When a Sn_Al center (site 3 of 3) in ordered Ga0.5Al0.5As (P3m1) (1 out of 9) is calculated with DFT (r2SCAN), the a is 4.028 angstrom, the cell length c is 19.86 angstrom, the doped-site bond distance d_avg, averaged over the 4 nearest neighbours is 2.670 angstrom and the relative change in volume per atom is 1.933 %.
When TaPd5Zn4 (P4/mmm) is calculated with DFT (r2SCAN), the a is 2.858 angstrom, the cell length c is 17.57 angstrom, the density is 11.27 g/cm3, the average nearest-neighbor distance is 2.659 angstrom and the shortest interatomic distance is 2.633 angstrom.
When Ga4CoRu2Sc (R-3m) is calculated with DFT (r2SCAN), the a is 4.245 angstrom and the cell length c is 21.66 angstrom.
When Ga substituting for Si (site 3 of 6) in PtSi3P2 (P1) (1 in 24) is calculated with DFT (r2SCAN), the a is 4.874 angstrom, the cell parameter along the b axis is 5.514 angstrom, the cell length c is 8.115 angstrom, the doped-site bond distance d_avg, averaged over the 4 nearest neighbours is 2.387 angstrom and the relative change in volume per atom is 0.357 %.
When a Si_C center in SnV4C2Se (P-6m2) (1 out of 8) is calculated with DFT (r2SCAN), the a is 3.201 angstrom, the cell length c is 11.98 angstrom, the doped-site bond distance d_avg, averaged over the 6 nearest neighbours is 2.344 angstrom and the relative change in volume per atom is 3.483 %.
When ordered Sb2Se0.5Te2.5 (Imm2) is calculated with DFT (PBEsol), the a is 4.328 angstrom, the cell parameter along the b axis is 6.172 angstrom, the cell length c is 22.22 angstrom, the density is 6.737 g/cm3, the average nearest-neighbor distance is 3.024 angstrom and the shortest interatomic distance is 2.934 angstrom.
We ran DFT (r2SCAN) on Bi substituting for Zr in Zr3O (R-3c) (1 in 24) and found that its a is 5.660 angstrom, its cell length c is 15.59 angstrom, its doped-site bond distance d_avg, averaged over the 2 nearest neighbours is 2.749 angstrom and its relative change in volume per atom is 0.769 %.
When Sb substituting for Hf in HfV2O7 (Pa-3) (1 in 4) is calculated with DFT (r2SCAN), the a is 8.827 angstrom, the doped-site bond distance d_avg, averaged over the 6 nearest neighbours is 1.991 angstrom and the relative change in volume per atom is -1.539 %.
When Se substituting for N in InN (F-43m) (1 in 16) is calculated with DFT (r2SCAN), the a is 5.071 angstrom, the doped-site bond distance d_avg, averaged over the 4 nearest neighbours is 2.591 angstrom and the relative change in volume per atom is 4.383 %.
When Hg2InSe (C2/m) is calculated with DFT (PBEsol), the a is 16.09 angstrom, the cell parameter along the b axis is 4.052 angstrom, the cell length c is 6.931 angstrom, the density is 9.031 g/cm3, the average nearest-neighbor distance is 2.837 angstrom and the cell angle beta (conventional cell) is 104.4 °.
We ran DFT (r2SCAN) on a N_B center in ZnRh5Sc2B2 (P4/mbm) (1 out of 8) and found that its a is 9.226 angstrom, its cell length c is 3.069 angstrom, its doped-site bond distance d_avg, averaged over the 6 nearest neighbours is 2.190 angstrom and its relative change in volume per atom is -0.066 %.
We ran DFT (r2SCAN) on PdNb5Ta2 (I4/mmm) and found that its a is 6.549 angstrom and its cell length c is 6.528 angstrom.
When Zn5Pd2 (P4/mbm) is calculated with DFT (r2SCAN), the a is 8.742 angstrom, the cell length c is 2.733 angstrom, the density is 8.584 g/cm3, the average nearest-neighbor distance is 2.629 angstrom and the shortest interatomic distance is 2.625 angstrom.
We ran DFT (r2SCAN) on a Cr_Fe center (site 4 of 4) in NiFe15 (Pm-3m) (1 out of 30) (remark: doubtful) and found that its a is 5.715 angstrom, its doped-site bond distance d_avg, averaged over the 8 nearest neighbours is 2.495 angstrom and its relative change in volume per atom is -0.048 %.
We ran DFT (r2SCAN) on Zn2Au2Pd (R-3m) and found that its a is 4.309 angstrom and its cell length c is 14.42 angstrom.
When Bi substituting for Ge (site 2 of 9) in Sn2Ge9Si5 (Cm) (1 in 27) is calculated with DFT (r2SCAN), the a is 7.015 angstrom, the cell parameter along the b axis is 4.048 angstrom, the cell length c is 26.77 angstrom, the doped-site bond distance d_avg, averaged over the 4 nearest neighbours is 2.775 angstrom and the relative change in volume per atom is 1.548 %.